First-principles data

[HSE06 on r²SCAN geometries] a-InGaZnO₄ (cooling rate 3 K/ps), Ga atom (with a share of the trapped electrons; neighbours O at 1.86, 1.98 and 2.09 Å; nearest metal Zn at 2.53 Å; 1.61 Å from the defect) at an O vacancy (charge 0; the missing O was bonded to 2 Ga and 1 Zn; nearest metals Zn at 1.4 Å, Ga at 1.6 Å, Ga at 2.6 Å, Ga at 3.2 Å and Zn at 3.5 Å) (remark: such values missed their lab check; a learned potential made the glass): ⁷¹Ga NMR quadrupolar coupling parameter C_Q = -30.7 MHz, ηQ = 0.81